Calculated properties

With r2SCAN, we obtain for Cu2 S5 Sr2 U1 in No. 12 (+2% uniaxial strain along [001]) a magnetic moment of 0.20 μB/atom. With BEEF-vdW, we obtain for Cu2 Ho1 Ir3 in No. 191 (on the lattice of HoCo3Cu2) a magnetic moment of 0.65 μB/atom. Calculations on Fe8 Sn1 in No. 139 with PBEsol yield a magnetic moment of 2.00 μB/atom. Calculations on F6 Ni2 Pb1 in No. 162 with HSE06 yield a magnetic moment of 0.44 μB/atom.